DFT results

In-Ga-Zn oxide (amorphous, 5:1:6 metal atomic ratio), O atom (bonded to 2 In and 2 Zn; 3.47 Å from the defect) at interstitial H (charge -1; as H on metal; nearest metals Zn at 1.7 Å, Zn at 1.8 Å, In at 2.6 Å, In at 2.9 Å and Ga at 3.0 Å) by LAK on r²SCAN geometries (remark: such values missed their lab check; a learned potential made the glass; usually not the lowest form at this charge) → ¹⁷O quadrupole coupling constant (C_Q) -1.35 MHz
In-Ga-Zn oxide (amorphous, 4:2:3 metal atomic ratio), O atom (bonded to 1 In and 3 Zn; 3.28 Å from the defect) at an O vacancy holding one H (charge +1; as H on metal; the missing O was bonded to 1 In, 1 Ga and 1 Zn; nearest metals Ga at 1.9 Å, Zn at 2.3 Å, In at 2.6 Å, Zn at 3.0 Å and In at 3.5 Å) by LAK on r²SCAN geometries (remark: such values missed their lab check; a learned potential made the glass) → ¹⁷O quadrupole coupling constant (C_Q) 0.92 MHz